DFT results

The (110) face of Ti₂MoAu in Fm3̄m, No. 225 (4.5 Å film) was studied in HSE06, where its density of states within about 0.2 eV of the Fermi level equals 0.769 states/eV per atom. Neutral antisite Au on the In sublattice (Au_In) in AuCu₄In in F4̄3m, No. 216 (24-atom cell) was studied in PBEsol, where its density of states within about 0.4 eV of the Fermi level equals 0.338 states/eV per atom. Zr₈N₃O₂ in C2/m, No. 12 was studied in SevenNet-l3i5 (machine-learned potential), where its lowest optical phonon at the zone centre (negative if imaginary) equals 98.97 cm⁻¹. Na9Ag3Sb4O16 in P2 was studied in HSE06, where its volume equals 12.9 Å³ per atom.